Relaxed structures from a DFT study of an Al vacancy near the interface of Al2O3 on Al0.25Ga0.75N(0001)

They can include metastable forms and reference structures, such as a clean host or a free molecule. Learned potentials proposed many of the starting structures, and made any amorphous part.

A periodic cell (Al70Ga56H4N75O79, charge +1), relaxed in r2SCAN:
284
Lattice="11.4785 0 0 -0.4415 11.47 0 -0.3357 -0.4538 23.5157" pbc="T T T"
N 3.502 0.854 0.058
N 5.59 3.146 0.072
N 2.538 3.972 0.146
N 10.964 4.78 0.124
N 7.862 5.473 0.077
N 0.834 10.079 0.104
N 0.374 1.663 0.242
N 8.736 2.381 0.166
N 4.727 6.265 0.213
N 6.944 8.574 0.195
N 1.749 7.069 0.312
N 10.069 7.83 0.349
N 3.971 9.303 0.262
N 6.547 0.144 0.353
N 9.14 10.912 0.355
Ga 7.358 3.699 0.695
Al 5.178 1.433 0.761
Ga 2.201 2.151 0.758
Ga 10.485 2.994 0.757
Ga 4.336 4.438 0.772
Ga 1.233 5.235 0.815
Ga 9.587 5.986 0.817
Ga 6.559 6.74 0.775
Ga 2.607 10.582 0.799
Ga 10.984 11.317 0.844
Al 8.3 0.703 0.896
Al 3.512 7.554 0.853
Ga 0.376 8.35 0.885
Ga 8.689 9.078 0.905
Al 5.683 9.807 0.868
N 5.15 1.346 2.73
N 10.518 2.96 2.718
N 7.395 3.7 2.704
N 4.322 4.45 2.735
N 6.546 6.768 2.732
N 3.432 7.519 2.745
N 8.25 0.661 2.781
N 2.172 2.116 2.759
N 1.254 5.288 2.776
N 9.631 6.011 2.778
N 0.431 8.325 2.847
N 8.758 9.078 2.823
N 5.695 9.851 2.76
N 2.635 10.58 2.803
N 10.994 11.344 2.808
Al 6.508 0.148 3.343
Ga 5.635 3.154 3.331
Ga 4.785 6.232 3.339
Al 3.43 0.842 3.393
Ga 0.36 1.696 3.375
Ga 8.736 2.46 3.361
Ga 2.557 3.948 3.351
Ga 10.96 4.739 3.386
Ga 7.851 5.477 3.356
Al 1.711 7.032 3.375
Ga 10.101 7.804 3.393
Ga 6.996 8.539 3.393
Ga 9.185 10.875 3.401
Ga 3.957 9.271 3.467
Ga 0.892 10.125 3.46
N 6.473 0.109 5.24
N 0.26 1.766 5.327
N 8.755 2.46 5.322
N 5.594 3.132 5.295
N 2.536 3.949 5.306
N 10.938 4.729 5.349
N 7.832 5.518 5.313
N 4.833 6.259 5.295
N 1.728 7.078 5.272
N 10.108 7.885 5.348
N 7.041 8.521 5.342
N 3.215 0.706 5.422
N 9.193 10.842 5.355
N 1.006 10.32 5.497
Ga 3.535 7.628 5.824
Ga 5.59 9.756 5.826
Ga 8.261 0.659 5.926
Ga 5.131 1.333 5.937
Ga 7.385 3.708 5.918
Ga 4.31 4.476 5.895
Ga 9.624 6.049 5.922
Al 6.556 6.776 5.896
Al 8.761 9.092 5.938
Ga 11.367 -0.002 6.006
Ga 2.012 2.203 5.995
Al 10.462 2.994 5.961
Ga 1.239 5.273 5.95
Ga 0.435 8.362 5.966
N 2.387 10.752 5.993
N 2.456 10.706 7.586
N 4.245 4.515 7.829
N 6.521 6.816 7.779
N 3.421 7.666 7.785
N 8.731 9.12 7.827
N 5.537 9.882 7.777
N -0.119 0.002 7.944
N 8.244 0.72 7.877
N 5.117 1.456 7.857
N 1.996 2.281 7.946
N 10.458 2.939 7.868
N 7.408 3.712 7.868
N 1.234 5.264 7.919
N 9.6 6.039 7.859
N 0.334 8.352 7.888
Al 3.809 9.418 8.348
Ga 5.602 3.256 8.439
Ga 4.742 6.326 8.384
Ga 6.93 8.63 8.411
Ga 6.464 0.194 8.475
Ga 3.338 0.986 8.471
Al 8.713 2.465 8.47
Al 2.547 4.013 8.489
Ga 10.886 4.751 8.511
Ga 7.823 5.536 8.464
Ga 1.674 7.087 8.483
Ga 10.033 7.815 8.508
Ga 0.733 10.143 8.503
Ga 9.143 10.905 8.518
Al 0.278 1.734 8.576
N 4.737 6.311 10.304
N 6.896 8.728 10.342
N 3.798 9.467 10.262
N 6.424 0.222 10.426
N 3.329 0.911 10.434
N 8.748 2.483 10.352
N 5.577 3.294 10.369
N 2.63 4.009 10.389
N 7.788 5.56 10.41
N 10.035 7.787 10.447
N 0.27 1.711 10.508
N 10.854 4.724 10.477
N 1.675 7.062 10.451
N 0.821 10.083 10.458
N 9.176 10.908 10.457
Ga 7.38 3.739 10.919
Ga 1.214 5.233 10.887
Ga 6.475 6.892 10.94
Ga 3.471 7.641 10.937
Al 5.545 9.935 10.949
Ga 5.093 1.532 11.004
Al 4.36 4.592 10.98
Ga 8.708 9.128 11.001
Ga 8.233 0.703 11.069
Ga 2.055 2.259 11.065
Al 10.427 2.959 11.058
Ga 0.317 8.284 11.127
Al 2.517 10.63 11.081
Ga -0.094 -0.158 11.186
Ga 9.517 6.034 11.175
H 8.208 0.691 12.601
O 7.322 3.389 12.747
O 4.726 4.784 12.738
O 1.158 5.014 12.711
O 6.583 7.378 12.701
O 3.857 7.513 12.74
O 5.277 9.932 12.687
O 4.72 2.026 12.826
O 9.049 8.967 12.815
O 10.388 3.002 12.874
O 2.561 10.792 12.869
O 1.86 2.443 12.982
O 8.987 6.117 13.004
O 0.223 7.886 13.023
O -0.258 10.725 12.973
Al 5.68 3.393 13.623
Al 8.139 7.654 13.55
Al 0.499 3.593 13.671
Al 5.306 8.33 13.677
Al 8.741 2.868 13.759
Al 3.98 6.07 13.775
Al 0.832 6.394 13.78
Al 4.131 10.777 13.828
Al 10.56 9.187 13.945
Al 3.309 2.17 13.975
Al 1.132 11.145 14.17
O 8.703 1.286 14.612
O -0.362 5.356 14.589
O 2.406 6.19 14.641
O 6.961 8.579 14.745
O 5.567 0.408 14.809
O 4.152 3.529 14.832
Al 9.333 5.715 14.794
O 5.095 6.807 14.891
O 4.232 9.333 14.85
O 3.13 0.659 14.954
O 9.606 7.61 14.978
O 0.455 0.801 15.058
O 6.702 2.917 15.074
O 9.031 3.965 15.06
O 0.749 9.641 15.109
O 9.479 10.2 15.111
Al 10.178 0.453 15.254
Al 7.062 1.09 15.436
O 0.861 3.36 15.399
O 7.517 5.86 15.515
Al 8.007 9.553 15.841
Al 6.505 7.246 15.997
Al 7.503 4.145 16.182
Al -0.113 4.748 16.332
Al 4.539 0.754 16.351
Al 2.362 6.357 16.417
O 7.281 11.021 16.415
Al 4.036 9.037 16.543
Al 0.561 1.934 16.555
Al 4.351 3.864 16.576
O 2.524 8.107 16.728
O 10.318 1.288 16.778
O 9.748 5.699 16.815
Al 0.996 9.115 16.768
O 0.743 6.154 16.868
Al 9.651 7.481 16.91
O 6.165 1.349 17.04
O 7.989 8.176 16.973
O 3.819 2.262 17.113
O 5.932 4.419 17.223
O 5.311 7.949 17.217
O 3.272 5.117 17.283
O 10.812 8.786 17.299
O 3.967 10.664 17.299
O -0.196 3.416 17.554
O 8.495 3.705 17.669
Al 7.171 0.296 17.941
O 1.527 1.322 17.993
Al 9.616 2.385 17.958
O 1.578 9.802 18.365
Al 9.084 5.25 18.561
O 8.497 1.106 18.665
Al 3.26 2.22 18.791
O 9.733 7.116 18.867
Al 5.076 7.578 18.942
Al 5.894 4.534 19.045
Al 10.292 9.211 18.977
Al 1.534 -0.088 19.107
O 5.911 10.708 19.099
O 2.114 3.586 19.21
Al 2.93 5.216 19.247
O 8.696 10.016 19.23
Al 4.094 10.567 19.219
O -0.619 10.925 19.189
Al 0.286 3.363 19.339
O 4.656 5.911 19.309
O 3.752 8.727 19.28
O 1.693 6.557 19.363
O 3.403 0.52 19.479
O 10.568 2.061 19.485
O 4.794 3.174 19.528
O 10.647 4.839 19.508
Al 1.952 8.362 19.532
Al 9.858 0.39 19.575
O 7.529 5.116 19.58
Al -0.175 6.572 19.7
Al 7.118 9.605 19.737
O 6.502 8.01 19.813
O 0.126 8.427 19.962
O 1.592 -0.355 21.041
O 6.719 1.969 21.235
O 0.557 3.512 21.228
O 3.047 5.021 21.187
O 3.994 10.522 21.21
O 9.311 0.518 21.308
Al 5.23 2.829 21.404
O 5.799 4.652 21.436
O 2.055 8.572 21.361
O 3.417 2.184 21.46
O 8.94 3.75 21.481
Al 7.597 5.028 21.511
O 10.836 6.278 21.472
O 7.252 9.664 21.513
Al 3.191 0.36 21.57
O 8.036 6.827 21.618
O 4.836 7.538 21.612
Al 0.488 9.507 21.649
Al 10.6 4.452 21.713
O 10.046 9.187 21.659
Al 8.34 2.022 21.779
Al 2.245 3.535 21.77
Al 6.639 7.977 21.756
Al 4.476 5.791 21.856
Al 3.683 8.904 21.905
Al 9.647 7.445 22.033
Al 8.766 10.386 22.044
H 0.041 1.177 22.735
H 6.231 -0.315 22.841
H 1.367 6.646 22.807

A periodic cell (Al70Ga56H4N75O79, charge +1), relaxed in r2SCAN:
284
Lattice="11.4785 0 0 -0.4415 11.47 0 -0.3357 -0.4538 23.5157" pbc="T T T"
N 3.46 0.868 0.058
N 5.548 3.166 0.083
N 10.929 4.79 0.122
N 7.812 5.49 0.082
N 0.769 10.082 0.075
N 0.343 1.672 0.232
N 8.701 2.396 0.16
N 2.506 3.986 0.153
N 4.675 6.293 0.238
N 6.878 8.597 0.209
N 1.71 7.081 0.32
N 10.008 7.838 0.34
N 3.905 9.335 0.292
N 9.087 10.919 0.339
N 6.5 0.159 0.353
Ga 7.321 3.712 0.695
Al 5.137 1.45 0.763
Ga 2.169 2.165 0.761
Ga 10.455 3 0.751
Ga 4.299 4.461 0.79
Ga 1.196 5.246 0.819
Ga 9.542 5.988 0.808
Ga 6.511 6.759 0.792
Ga 2.507 10.611 0.797
Ga 10.929 11.323 0.818
Al 8.255 0.718 0.882
Al 3.46 7.584 0.885
Ga 0.318 8.353 0.865
Ga 8.629 9.089 0.898
Al 5.621 9.835 0.896
N 5.119 1.369 2.729
N 10.502 2.958 2.711
N 7.368 3.712 2.702
N 8.207 0.684 2.76
N 2.152 2.134 2.765
N 4.289 4.495 2.758
N 1.226 5.295 2.781
N 9.58 5.989 2.766
N 6.489 6.794 2.753
N 3.371 7.596 2.792
N 0.341 8.291 2.813
N 8.674 9.083 2.817
N 5.593 9.896 2.801
N 2.437 10.637 2.797
N 10.905 11.354 2.767
Ga 5.608 3.187 3.332
Al 6.484 0.189 3.361
Al 3.409 0.855 3.393
Ga 0.343 1.679 3.351
Ga 8.718 2.472 3.352
Ga 2.531 3.958 3.362
Ga 10.93 4.736 3.379
Ga 7.799 5.491 3.36
Ga 4.721 6.294 3.37
Al 1.649 7.045 3.38
Ga 10.009 7.784 3.366
Ga 6.905 8.575 3.411
Ga 3.79 9.417 3.409
Ga 9.113 10.883 3.381
Ga 0.694 10.079 3.53
N 6.565 0.206 5.255
N 0.329 1.648 5.312
N 8.797 2.483 5.312
N 5.623 3.211 5.294
N 2.543 3.916 5.319
N 10.933 4.686 5.34
N 7.783 5.545 5.316
N 4.745 6.375 5.331
N 1.637 7.077 5.276
N 9.979 7.813 5.315
N 9.143 10.82 5.331
N 3.473 0.656 5.416
N 6.939 8.575 5.362
N 3.755 9.641 5.457
Ga 8.322 0.696 5.933
Ga 5.238 1.417 5.95
Al 10.523 2.931 5.945
Ga 7.417 3.732 5.92
Ga 4.307 4.521 5.899
Ga 1.218 5.247 5.95
Ga 9.594 6.002 5.917
Al 6.508 6.817 5.918
Ga 3.367 7.65 5.947
Ga 0.282 8.394 5.851
Al 8.703 9.075 5.918
Ga -0.512 11.271 5.87
Ga 2.092 2.11 5.979
Ga 5.669 9.937 5.956
N 2.734 10.675 5.995
N 2.726 10.655 7.574
N 0.002 -0.066 7.838
N 4.294 4.508 7.834
N 6.556 6.816 7.801
N 0.383 8.345 7.806
N 8.782 9.097 7.808
N 8.34 0.715 7.886
N 5.236 1.471 7.877
N 2.093 2.225 7.924
N 10.536 2.901 7.851
N 7.476 3.71 7.87
N 1.276 5.236 7.915
N 9.648 6.017 7.855
N 3.457 7.645 7.87
N 5.661 9.899 7.881
Ga 4.783 6.309 8.415
Al 3.94 9.386 8.419
Ga 0.869 10.107 8.432
Ga 6.569 0.212 8.532
Ga 3.47 0.959 8.466
Al 0.362 1.678 8.519
Al 8.786 2.459 8.466
Ga 5.67 3.268 8.452
Al 2.598 3.982 8.476
Ga 10.932 4.721 8.502
Ga 7.869 5.534 8.47
Ga 1.695 7.069 8.482
Ga 10.091 7.804 8.48
Ga 7.008 8.616 8.452
Ga 9.242 10.877 8.472
N 8.809 2.476 10.346
N 4.791 6.293 10.329
N 3.884 9.443 10.312
N 3.406 0.892 10.429
N 5.633 3.29 10.379
N 2.679 3.988 10.38
N 7.841 5.547 10.414
N 1.718 7.043 10.449
N 10.102 7.771 10.425
N 6.971 8.705 10.377
N 0.911 10.063 10.412
N 9.262 10.884 10.412
N 6.508 0.221 10.48
N 0.332 1.68 10.464
N 10.905 4.702 10.468
Ga 7.438 3.726 10.925
Ga 1.262 5.212 10.883
Ga 5.16 1.527 11.022
Ga 2.112 2.232 11.045
Al 10.491 2.934 11.04
Al 4.406 4.576 10.989
Ga 6.529 6.87 10.962
Ga 3.518 7.619 10.95
Ga 8.784 9.114 10.989
Al 5.629 9.921 10.983
Ga -0.014 -0.184 11.145
Ga 8.337 0.69 11.065
Ga 0.375 8.274 11.118
Al 2.59 10.614 11.083
Ga 9.572 6.021 11.168
H 8.41 0.667 12.596
O 7.354 3.355 12.749
O 4.76 4.776 12.746
O 1.191 5.001 12.709
O 6.614 7.347 12.723
O 5.341 9.912 12.714
O 4.744 2.029 12.83
O 3.885 7.495 12.755
O 9.091 8.957 12.806
O 10.43 2.98 12.862
O -0.202 10.708 12.94
O 2.61 10.791 12.873
O 1.885 2.427 12.964
O 9.023 6.111 12.993
O 0.257 7.879 13.017
Al 5.702 3.391 13.626
Al 8.175 7.65 13.552
Al 8.784 2.85 13.744
Al 0.531 3.577 13.664
Al 5.337 8.303 13.691
Al 4 6.051 13.789
Al 0.853 6.381 13.776
Al 4.174 10.747 13.824
Al 10.595 9.19 13.934
Al 3.328 2.167 13.972
Al 1.153 11.155 14.169
O 8.697 1.284 14.619
O -0.346 5.345 14.581
O 2.421 6.182 14.645
O 6.98 8.57 14.745
O 5.559 0.409 14.809
O 4.15 3.536 14.829
Al 9.349 5.702 14.787
O 5.112 6.79 14.906
O 4.252 9.316 14.856
O 3.111 0.677 14.968
O 0.445 0.8 15.04
O 9.04 3.953 15.049
O 9.618 7.599 14.974
O 6.692 2.918 15.086
O 0.753 9.647 15.106
O 9.486 10.196 15.095
Al 10.173 0.448 15.255
Al 7.055 1.094 15.438
O 0.878 3.353 15.397
O 7.532 5.855 15.513
Al 8.016 9.551 15.838
Al 6.52 7.241 16.005
Al 7.504 4.143 16.176
Al -0.104 4.745 16.328
Al 4.523 0.755 16.35
Al 2.364 6.36 16.416
O 7.281 11.016 16.413
Al 0.562 1.93 16.546
Al 4.036 9.037 16.547
Al 4.346 3.867 16.574
O 2.522 8.11 16.726
O 10.32 1.284 16.777
O 9.755 5.69 16.81
Al 0.992 9.115 16.767
O 0.742 6.16 16.859
Al 9.657 7.471 16.901
O 6.154 1.341 17.038
O 7.997 8.172 16.97
O 3.813 2.267 17.116
O 5.926 4.427 17.219
O 5.314 7.952 17.22
O 3.262 5.114 17.286
O 10.805 8.785 17.296
O 3.95 10.666 17.296
O -0.2 3.415 17.549
O 8.488 3.706 17.665
Al 7.161 0.289 17.937
Al 9.612 2.386 17.948
O 1.52 1.32 17.987
O 1.56 9.805 18.366
Al 9.069 5.249 18.558
O 8.485 1.111 18.653
Al 3.239 2.225 18.788
O 9.716 7.114 18.861
Al 5.051 7.581 18.94
Al 5.871 4.545 19.038
Al 10.265 9.213 18.969
Al 1.512 -0.086 19.104
O 5.89 10.711 19.097
O 2.093 3.588 19.212
O 8.667 10.016 19.226
Al 4.072 10.571 19.22
O -0.644 10.926 19.181
Al 0.268 3.369 19.34
Al 2.911 5.217 19.25
O 4.631 5.918 19.308
O 3.729 8.732 19.272
O 1.669 6.56 19.365
O 3.386 0.526 19.483
O 10.554 2.063 19.482
O 4.767 3.19 19.528
O 10.628 4.841 19.508
Al 1.932 8.366 19.534
Al 9.837 0.396 19.573
O 7.506 5.119 19.578
Al -0.198 6.577 19.704
Al 7.089 9.603 19.736
O 6.467 8.012 19.824
O 0.101 8.433 19.96
O 1.562 -0.348 21.033
O 6.683 1.99 21.239
O 0.529 3.523 21.231
O 3.017 5.03 21.194
O 3.963 10.527 21.218
O 9.275 0.529 21.3
Al 5.193 2.85 21.404
O 5.758 4.673 21.449
O 2.024 8.58 21.362
O 3.387 2.195 21.461
O 8.906 3.766 21.482
Al 7.556 5.042 21.513
O 10.793 6.289 21.47
O 7.207 9.674 21.512
Al 3.161 0.369 21.567
O 7.983 6.84 21.623
O 4.787 7.555 21.628
O 9.997 9.191 21.638
Al 0.447 9.51 21.631
Al 10.569 4.462 21.711
Al 8.306 2.036 21.775
Al 2.216 3.545 21.777
Al 6.587 7.993 21.767
Al 4.434 5.808 21.878
Al 3.639 8.921 21.931
Al 9.598 7.455 22.024
Al 8.723 10.393 22.031
H 0.022 1.194 22.726
H 6.177 -0.318 22.842
H 1.354 6.655 22.813

A periodic cell (Al70Ga56H4N75O79, charge +4, net moment 1 μB), relaxed in HSE06:
284
Lattice="11.4785 0 0 -0.4415 11.47 0 -0.3357 -0.4538 23.5157" pbc="T T T"
N 3.507 0.908 0.013
N 5.599 3.184 0.052
N 2.542 4.01 0.1
N 10.954 4.791 0.102
N 7.857 5.498 0.076
N 0.806 10.094 0.078
N 0.365 1.672 0.21
N 8.74 2.404 0.152
N 4.733 6.277 0.186
N 6.96 8.586 0.19
N 6.571 0.177 0.296
N 1.727 7.08 0.277
N 10.066 7.843 0.344
N 3.962 9.333 0.337
N 9.144 10.924 0.347
Al 5.205 1.471 0.68
Ga 2.184 2.203 0.674
Ga 10.488 3.009 0.723
Ga 7.367 3.721 0.656
Ga 4.334 4.453 0.728
Ga 6.557 6.757 0.748
Ga 2.537 10.673 0.676
Ga 1.219 5.243 0.766
Ga 9.585 5.995 0.784
Al 3.485 7.513 0.771
Al 5.748 9.858 0.786
Ga 10.974 11.338 0.824
Al 8.318 0.731 0.867
Ga 0.367 8.361 0.852
Ga 8.701 9.095 0.886
N 5.208 1.398 2.639
N 2.153 2.184 2.668
N 10.533 2.961 2.7
N 7.418 3.73 2.682
N 4.321 4.489 2.718
N 1.242 5.306 2.743
N 6.53 6.801 2.73
N 3.402 7.545 2.717
N 5.705 9.901 2.727
N 2.574 10.695 2.732
N 8.273 0.679 2.762
N 9.626 6.017 2.76
N 0.421 8.333 2.833
N 8.746 9.094 2.822
Ga 3.898 9.369 2.788
N -0.475 11.346 2.813
Al 3.473 0.978 3.227
Al 6.529 0.205 3.288
Ga 0.381 1.703 3.337
Ga 8.752 2.484 3.323
Ga 5.661 3.203 3.271
Ga 2.551 3.982 3.302
Ga 10.952 4.741 3.347
Ga 7.847 5.5 3.327
Ga 4.774 6.268 3.3
Al 1.676 7.033 3.338
Ga 10.081 7.801 3.349
Ga 6.983 8.563 3.355
Ga 0.885 10.114 3.426
Ga 9.193 10.887 3.382
N 3.475 1.195 5.131
N 6.538 0.193 5.212
N 0.315 1.712 5.322
N 8.789 2.483 5.3
N 5.67 3.217 5.256
N 2.538 3.992 5.281
N 10.907 4.695 5.325
N 7.803 5.552 5.296
N 4.797 6.312 5.281
N 1.636 7.011 5.256
N 10.043 7.826 5.319
N 7.01 8.554 5.33
N 9.211 10.83 5.357
N 0.975 10.128 5.538
Ga 8.345 0.719 5.919
Ga 5.222 1.451 5.893
Ga 2.055 2.231 5.947
Al 10.494 2.958 5.949
Ga 7.43 3.744 5.904
Ga 4.329 4.449 5.871
Ga 1.17 5.194 5.945
Ga 9.584 6.003 5.916
Al 6.535 6.795 5.908
Al 8.784 9.074 5.934
Ga 11.374 -0.033 6.038
Ga 3.331 7.213 6.009
Ga 0.299 8.203 5.992
Ga 5.987 9.974 5.993
N 2.197 10.078 6.165
N 2.299 10.232 7.421
N 5.135 1.433 7.831
N 4.251 4.481 7.812
N 6.512 6.799 7.787
N 3.408 7.568 7.845
N 8.719 9.094 7.823
N 5.539 9.875 7.803
N 8.242 0.7 7.871
N 2.018 2.245 7.916
N 10.478 2.899 7.859
N 7.425 3.693 7.856
N 1.217 5.23 7.912
N 9.588 5.995 7.854
N 0.284 8.266 7.899
N 11.357 -0.032 7.96
Ga 4.774 6.257 8.448
Al 3.85 9.307 8.39
Ga 6.477 0.208 8.535
Al 8.729 2.446 8.477
Ga 5.64 3.263 8.452
Al 2.54 4.018 8.496
Ga 10.869 4.71 8.531
Ga 7.825 5.509 8.485
Ga 9.987 7.755 8.544
Ga 6.95 8.58 8.468
Ga 9.126 10.883 8.54
Ga 3.437 1.241 8.624
Al 0.283 1.701 8.599
Ga 1.619 7.031 8.56
Ga 0.614 10.05 8.573
N 8.752 2.46 10.35
N 4.743 6.276 10.339
N 3.801 9.43 10.26
N 5.578 3.265 10.368
N 2.63 3.978 10.388
N 7.784 5.537 10.419
N 6.894 8.704 10.367
N 6.427 0.205 10.453
N 3.341 0.901 10.469
N 0.278 1.684 10.519
N 10.85 4.7 10.483
N 1.667 7.031 10.487
N 10.024 7.759 10.465
N 0.815 10.043 10.477
N 9.179 10.88 10.465
Ga 7.387 3.716 10.94
Ga 1.205 5.198 10.924
Al 4.361 4.556 11.017
Ga 6.479 6.86 10.995
Ga 3.468 7.602 10.976
Ga 8.709 9.107 11.044
Al 5.548 9.912 10.985
Ga 8.253 0.687 11.094
Ga 5.127 1.517 11.08
Ga 2.036 2.251 11.131
Al 10.425 2.937 11.081
Al 2.517 10.594 11.095
Ga -0.098 -0.181 11.224
Ga 9.51 6.008 11.213
Ga 0.301 8.246 11.185
H 8.23 0.668 12.626
O 7.312 3.353 12.748
O 1.161 4.997 12.731
O 6.598 7.388 12.725
O 5.26 9.934 12.702
O 4.707 2.029 12.842
O 4.736 4.77 12.758
O 3.877 7.501 12.753
O 9.065 8.949 12.837
O 10.377 2.99 12.883
O 2.558 10.779 12.862
O 1.857 2.439 13.008
O 8.985 6.106 13.019
O 0.231 7.859 13.047
O -0.252 10.708 12.985
Al 8.152 7.645 13.593
Al 5.68 3.38 13.659
Al 0.467 3.602 13.71
Al 5.317 8.336 13.711
Al 8.722 2.857 13.791
Al 4.004 6.067 13.798
Al 0.846 6.373 13.816
Al 4.111 10.782 13.858
Al 3.301 2.162 14.013
Al 10.567 9.169 13.994
Al 1.124 11.129 14.194
O 8.706 1.268 14.615
O -0.359 5.319 14.585
O 2.429 6.175 14.649
O 5.568 0.416 14.814
Al 9.34 5.704 14.818
O 6.97 8.584 14.761
O 3.139 0.624 14.943
O 4.165 3.511 14.851
O 5.112 6.814 14.904
O 4.234 9.334 14.863
O 9.621 7.601 14.985
O 0.46 0.784 15.084
O 6.73 2.913 15.076
O 9.035 3.96 15.074
O 0.738 9.616 15.114
O 9.482 10.195 15.128
Al 10.179 0.446 15.28
Al 7.071 1.078 15.447
O 0.864 3.345 15.419
O 7.531 5.867 15.519
Al 8.012 9.556 15.861
Al 6.521 7.251 16.014
Al 7.513 4.15 16.195
Al -0.104 4.744 16.346
Al 4.558 0.749 16.365
Al 2.378 6.356 16.424
O 7.287 11.025 16.427
Al 0.558 1.933 16.576
Al 4.357 3.855 16.598
Al 4.042 9.037 16.553
O 2.536 8.105 16.735
O 10.32 1.301 16.79
O 9.761 5.696 16.818
O 0.748 6.169 16.829
Al 0.999 9.093 16.775
Al 9.66 7.476 16.921
O 6.172 1.351 17.041
O 8 8.172 16.979
O 3.817 2.25 17.116
O 5.936 4.429 17.22
O 5.319 7.955 17.227
O 3.275 5.112 17.302
O 10.816 8.781 17.308
O 3.973 10.663 17.307
O -0.189 3.425 17.572
O 8.499 3.716 17.681
Al 7.174 0.303 17.949
O 1.533 1.34 18.022
Al 9.614 2.393 17.969
O 1.579 9.8 18.365
Al 9.093 5.251 18.566
O 8.498 1.111 18.671
Al 3.245 2.222 18.789
O 9.746 7.109 18.87
Al 5.077 7.594 18.944
Al 5.898 4.555 19.035
Al 10.295 9.22 18.975
Al 1.531 -0.092 19.104
O 5.913 10.715 19.103
O 2.118 3.592 19.246
Al 2.931 5.228 19.24
O 8.702 10.019 19.25
Al 4.102 10.57 19.21
O -0.619 10.929 19.191
Al 0.287 3.356 19.347
O 4.658 5.933 19.331
O 3.754 8.737 19.303
O 1.686 6.571 19.351
O 3.412 0.521 19.491
O 10.562 2.066 19.492
O 4.795 3.199 19.511
O 10.645 4.838 19.538
Al 1.955 8.369 19.534
Al 9.86 0.396 19.574
O 7.53 5.135 19.573
Al -0.171 6.579 19.703
Al 7.118 9.618 19.74
O 6.493 8.026 19.829
O 0.129 8.442 19.974
O 1.598 -0.353 21.03
O 6.712 1.979 21.237
O 0.549 3.51 21.23
O 3.043 5.056 21.174
O 4.001 10.535 21.23
O 9.309 0.53 21.308
O 3.429 2.208 21.437
Al 5.232 2.853 21.359
O 5.806 4.668 21.424
O 2.055 8.577 21.382
Al 3.2 0.385 21.506
O 8.928 3.765 21.478
Al 7.598 5.043 21.484
O 10.84 6.295 21.475
O 7.247 9.677 21.519
O 8.035 6.837 21.619
O 4.836 7.57 21.649
Al 0.472 9.513 21.608
Al 2.25 3.558 21.708
Al 10.591 4.465 21.667
Al 6.647 7.989 21.737
O 10.04 9.194 21.659
Al 8.337 2.035 21.753
Al 4.486 5.81 21.806
Al 3.681 8.925 21.897
Al 9.644 7.456 22.017
Al 8.766 10.395 22.024
H 0.003 1.171 22.706
H 6.279 -0.278 22.786
H 1.328 6.656 22.774
